Calculated properties

InGaZnO₄ in a low-density amorphous state at 5.24 g/cm³, In atom (with a share of the trapped electrons; neighbours O at 2.09, 2.17, 2.23 and 2.46 Å; nearest metal In at 2.96 Å; 2.99 Å from the defect) at interstitial H (charge -1; as a hydroxyl; nearest metals Ga at 2.5 Å, In at 2.6 Å, Zn at 2.8 Å, In at 3.0 Å and In at 3.1 Å) | LAK ΔSCF on r²SCAN geometries (remark: not checked against measurements; a learned potential made the glass; metals trap two of the electrons, and in HSE06 such forms are almost never as stable as charge +1; without the cell's charged background, about 0.2 eV higher per unit of positive charge) | In 3d core-level binding energy shift relative to the In average in the defect-free film -0.13 eV